First-principles data

| crystal | system | functional | remark | relative potential energy (reference: substrate at rest, projectile far from the surface) [eV] |
|---|---|---|---|---|
| rearranged form of amorphous Si3N4 with F and NH | one impact of a neutral 25 eV Br atom, incident along the normal, on a line that passes 1.77 Å from H 0.7 Å above the top and 1.30 Å from N at the top, slab at 0 K, at the moment of the greatest force on the projectile | r²SCAN | not checked against measurements; one trajectory, not a mean; a learned potential made the glass | 9.65 |
| amorphous SiO2 with fluorine, reconstructed | one impact of a neutral 25 eV Kr atom, perpendicular incidence, target point 0.1 Å from the highest Si, line 0.89 Å from F lying 0.8 Å above the top and 0.10 Å from Si lying 0.4 Å below the top, substrate at 0 K, snapshot at the projectile's force maximum | r²SCAN | not checked against measurements; one trajectory, not a mean; a learned potential made the glass | 11.06 |
| initially bare monoclinic HfO2(-111), after adding 10.7 HCl per nm² | one impact of a neutral 25 eV Ar atom, incident along the normal, on a line that passes 1.65 Å from Cl 1.4 Å below the top and 0.67 Å from H 4.0 Å below the top, slab at 0 K, at the moment of the greatest force on the projectile | PBEsol on r²SCAN geometries | not checked against measurements; one trajectory, not a mean | 9.01 |
| W(110) surface, bare before 7.1 Cl per nm² were added | one impact of a neutral 25 eV Ar atom, normal incidence aimed 1.48 Å from Cl and 0.57 Å from W, the first 1.9 Å above the top and the second at the top, slab at 0 K, at F_max on the projectile | PBEsol on r²SCAN geometries | not checked against measurements; one trajectory, not a mean | 11.07 |